Calculated properties

## LiPbRhF6 (P-31c)
r2SCAN results
energy spacing of the two uppermost valence bands: 0.08 eV

## Mn2RhI6 (C2/m)
r2SCAN+U+rVV10 results
electron effective mass parallel to the layers: 4.0 m₀
DOS effective mass m_d* of the conduction band: 6.7 m₀
N_c at 300 K: 4.3e+20 cm⁻³
CB1–CB2 separation within the CBM spin channel: 0.37 eV
hole eff. mass: 1.2 m₀
hole effective mass parallel to the layers: 0.79 m₀

## MgPb2As2 (Cmc21)
r2SCAN+rVV10 results
energy spacing of the two uppermost valence bands: 0.28 eV

## SrPd3Ga5 (Cmcm)
r2SCAN results
hyperbolic spectral bandwidth Δ(ħω): 0.00 eV
average interband ε₂ between 800 and 2500 nm: 45

## La3Y2ScTe6 (C2/m)
r2SCAN+rVV10 results
unscreened plasma frequency: 4.33 eV
root mean square (RMS) electron velocity on the Fermi surface: 5.81 ×10⁵ m/s
interconnect figure of merit ρλ: 16.2 ×10⁻¹⁶ Ω m²
plasma frequency along the direction where it is lowest: 4.21 eV
Drude plasma energy (maximum over directions): 4.53 eV
figure of merit ρλ along the optimal transport axis: 15.0 ×10⁻¹⁶ Ω m²

## EuB6 (Pm-3m)
r2SCAN results
ratio of absorption cross-section to particle volume for a small sphere suspended in water at wavelengths of 400 to 700 nm: 5.7 μm²/μm³
ratio of absorption cross-section to particle volume for a small sphere suspended in water at wavelengths of 700 to 1350 nm: 10 μm²/μm³

## Ba2Ag2F7 (C2/m)
r2SCAN shifted to the HSE06 gap results
n_b(589 nm): 1.18
refractive index at 589 nm at 3° to the c axis: 1.60
refractive index at 589 nm nearly normal to the bc plane: 1.65

## CaMg6ZnO8 (P4/mmm)
r2SCAN results
stiffness matrix element C11: 284 GPa
stiffness matrix element C12: 91.0 GPa
stiffness matrix element C13: 97.1 GPa
stiffness matrix element C33: 291 GPa
stiffness matrix element C44: 128 GPa
stiffness matrix element C66: 126 GPa

## orthorhombic perovskite SrSnO3 (Pnma)
r2SCAN results
bulk modulus: 162 GPa

## ScTi2InC (P4/mmm)
r2SCAN results
EFG V_zz (Sc): -8.36 ×10²¹ V/m²
η_Q(Sc): 0.00
Sc NQCC (absolute value): 44.5 MHz
position of the highest-frequency peak in the scandium NQR spectrum: 9.53 MHz
EFG V_zz (Ti): -12.4 ×10²¹ V/m²
η_Q(Ti): 0.16

## NaMnTiS3 (P-1)
r2SCAN results
computed minimum direct band gap: 0.35 eV

## Al5As3Se3 (Pmm2)
r2SCAN results
stiffness matrix element C11: 118 GPa
stiffness matrix element C12: 13.6 GPa
stiffness matrix element C13: 35.8 GPa
stiffness matrix element C22: 110 GPa
stiffness matrix element C23: 34.4 GPa
stiffness matrix element C33: 79.0 GPa

## IrZn2 (P4/mmm)
r2SCAN results
Fermi-level DOS projected onto Ir 5d orbitals (per eV per Ir atom): 0.49
Fermi-level DOS projected onto Zn 3d orbitals (per eV per Zn atom): 0.014

## LaMg4Ni2 (Cmmm)
r2SCAN results
R at λ = 450 nm: 67 %
R at λ = 550 nm: 66 %
R at λ = 633 nm: 67 %
R at λ = 650 nm: 67 %

## Y5Pd4Ag (P4/mmm)
r2SCAN results
lightness in the CIE L*a*b* color space: 74
color coordinate a*: 4
CIELAB b* (+ yellow, − blue): 17
C*: 17

## K3Al2Bi3 (Cmcm)
HSE06 results
computed band-gap energy: 0.8 eV

## SrAgIn6 (P4/mmm)
r2SCAN results
ratio of absorption cross-section to particle volume for a small sphere suspended in water at wavelengths of 400 to 700 nm: 12 μm²/μm³
ratio of absorption cross-section to particle volume for a small sphere suspended in water at wavelengths of 700 to 1350 nm: 3.9 μm²/μm³

## Na4Sc3CrTe8 (R-3m)
r2SCAN+rVV10 shifted to the HSE06 gap results
n(E ⊥ c) at 589 nm: 3.57
n_c(589 nm): 3.02

## Rb2BiMg3F12 (R-3m)
r2SCAN results
m_n* parallel to the (001) plane: 6.6 m₀
electron effective mass along the c axis: 4.0 m₀

## Ca3LaTi4O12 (Pm)
r2SCAN+U results
Fermi-level DOS projected onto Ca 3d orbitals (per eV per Ca atom): 0.013
Fermi-level DOS projected onto La 5d orbitals (per eV per La atom): 0.025
Fermi-level DOS projected onto La 4f orbitals (per eV per La atom): 0.033
Fermi-level DOS projected onto Ti 3d orbitals (per eV per Ti atom): 0.67
Fermi-level DOS projected onto O 2p orbitals (per eV per O atom): 0.020

## YNiGa3 (I-4m2)
r2SCAN results
mean atomic volume: 17 A^3/atom

## CaRhGa5 (P4/mmm)
r2SCAN results
Im ε_inter at ħω = 0.5 eV: 36
Im ε_inter at ħω = 0.75 eV: 33
Im ε_inter at ħω = 1 eV: 36
Im ε_inter at ħω = 1.25 eV: 36
Im ε_inter at ħω = 1.5 eV: 37
Im ε_inter at ħω = 2 eV: 27

## SrFeCr2O8 (C2/m)
r2SCAN+U results
DOS effective mass m_d* of the conduction band: 4.1 m₀
N_c at 300 K: 2.1e+20 cm⁻³
CB1–CB2 separation within the CBM spin channel: 0.13 eV
energy of the opposite-spin conduction band minimum above the CBM: 0.12 eV
hole eff. mass: 6.8 m₀
m_h* (DOS): 9.2 m₀

## Rb2MgO2 (Ibam)
r2SCAN results
energy above the convex hull: 3 meV atom⁻¹
cohesive energy: 3.60 eV atom⁻¹
D_calc: 3.98 g/cm^3

## Hf3Nb3Sn2 (R32)
r2SCAN results
ratio of absorption cross-section to particle volume for a small sphere suspended in water at wavelengths of 400 to 700 nm: 15 μm²/μm³
ratio of absorption cross-section to particle volume for a small sphere suspended in water at wavelengths of 700 to 1350 nm: 5.6 μm²/μm³

## NaNdSe2 (R-3m)
r2SCAN+rVV10 results
Nd 5d orbital occupancy per atom: 1.8
Se 4p orbital occupancy per atom: 4.9
occupied Se 4p band centre relative to the VBM: -1.45 eV

## CoMnFeS4 (P4122)
r2SCAN results
formation energy from the elements: -0.7 eV atom⁻¹

## CrNi3 (I4/mmm)
r2SCAN results
mean Bader charge on chromium atoms: 0.85 e
mean Bader charge on nickel atoms: -0.28 e

## Ca2PdCu (P21/m)
r2SCAN results
ħω_p (intraband, unscreened): 4.33 eV
lowest of the three principal unscreened plasma energies: 3.40 eV
lowest plasmon energy ħω_pl: 7.27 eV
plasmonic quality factor −ε_1/ε_2 at 633 nm: 0.63
solar absorptance of an opaque sample: 41 %
T_vis of a 10 nm film: 41 %

## Y6Si2AsSe3 (C2/m)
r2SCAN results
Im ε_inter at ħω = 0.5 eV: 0.50
Im ε_inter at ħω = 0.75 eV: 1.2
Im ε_inter at ħω = 1 eV: 3.1
Im ε_inter at ħω = 1.25 eV: 7.1
Im ε_inter at ħω = 1.5 eV: 10
Im ε_inter at ħω = 2 eV: 8.8

## La2YRu (Pnma)
r2SCAN results
formation energy from the elements: -0.2 eV atom⁻¹

## Ca4AuAl (P21/m)
r2SCAN results
ratio of absorption cross-section to particle volume for a small sphere suspended in water at wavelengths of 400 to 700 nm: 43 μm²/μm³
ratio of absorption cross-section to particle volume for a small sphere suspended in water at wavelengths of 700 to 1350 nm: 6.0 μm²/μm³